Computed values

With r2SCAN, we obtain for Sc₆Ni₂RuIr₃ (C2/m, no. 12) an average nearest-neighbor distance around Ru (CN = 8) of 2.762 Å and an average nearest-neighbor distance around Ni (CN = 8) of 2.765 Å.
Calculations on RuIr₂Zn₆Pd₃ (Cmmm, no. 65) with r2SCAN yield an average nearest-neighbor distance around Ru (CN = 8) of 2.590 Å.